Calculated properties

Pt (Fm-3m), +2% uniaxial strain along [001] | r2SCAN | ρ(300 K): 10.3 μΩ-cm; vs lab value: unstrained Pt (fcc, Fm-3m): resistivity = 9.8 μΩ cm (273 K)
AuPtPd2 (P4/mmm), in the Pd2CoAu lattice | r2SCAN | lowest optical phonon frequency at Γ (imaginary shown as negative): 83.59 cm^-1
In3RuMg2 (R-3m) | HISS | computed band-gap energy: 0.00 eV
CsK2ScP2O8 (P-3m1), -1.2% uniaxial strain along [11-20] | r2SCAN | a: 5.499 angstrom | cell parameter along the c axis: 7.915 angstrom | ρ_calc: 3.599 g/cm3 | mean nearest-neighbour distance: 1.862 angstrom | d_min(Sc–first shell): 2.087 angstrom | d_max from Sc to its first coordination shell: 2.102 angstrom; vs lab value: unstrained CsK2ScP2O8 (glaserite type, P-3m1): a = 5.484, c = 7.916 Å